Computed values

- FeC4PH12Br4 (F-43m): r²SCAN+rVV10 magnetic transition temperature (MFA) 29 K, θCW -88 K, magnon energy bandwidth 6.1 meV, fastest spin-wave speed 5.1 km/s
- Zn3V4P6O24 (P-1): r²SCAN+U magnetic transition temperature (MFA) 87 K, θCW -41 K, magnon energy bandwidth 12 meV, fastest spin-wave speed 1.7 km/s, minimum spin-wave velocity 0.88 km/s